Simulation summary

Compound; Space group; System; Method; Remark; Result
(100)-oriented CaMnSi surface; P4/nmm; 3.9 Å film; SevenNet-0 (machine-learned potential); -; surface energy 1.02 J/m2
Bi4Sb2S9; -; 2D sheet; LAK; -; calculated band gap 1.31 eV
Cu4SnP10; R3m; -; DFT (PBEsol); -; calculated gap between filled and empty levels 0.124 eV
ordered Zn0.5Cd0.5SnO3; Cm; -; DFT (PBEsol); -; mean electron mass 0.17 m_e
NaCl-type ZrAs; -; neutral missing As atom, 32-atom cell, Zr-rich; MACE-MPA-0 (machine-learned potential); -; defect formation energy 0.47 eV
YScIn2N4; Pmm2; -; WC; -; mean electron mass 0.20 m_e
ordered TiSi0.5Ge0.5; Pmmm; -; DFT (PBEsol); -; energy of formation -0.56 eV/atom
InGaS3; R32; -; DFT-LDA; -; "elastic constant C44 21.91 GPa; Poisson's ratio (Hill average) 0.357; longitudinal speed of sound in a polycrystal 5.254 km/s; transverse speed of sound in a polycrystal 2.476 km/s; elastic Debye temperature 307.9 K"
NaRuO2; R-3m; (11-20) surface, 4.7 Å film; DFT (PBE); -; work function 2.93 eV
(10-10)-oriented Sc2GaN3 surface; P-3m1; 10.8 Å film; DFT (PBEsol); -; "mean distance to the nearest neighbour 2.048 Å; distance between the film's outermost nuclei 9.726 Å; shortest distance between two atoms 1.894 Å"
ordered Si2.5Ge0.5N4; Pm; N-site C (site 2 of 8), 1 in 16; r2SCAN0; doubtful; calculated widest gap near the Fermi level 3.375 eV
Pb3S2Se; C2/m; -; AM05; -; "calculated widest gap near the Fermi level 0.238 eV; calculated gap between filled and empty levels 0.238 eV"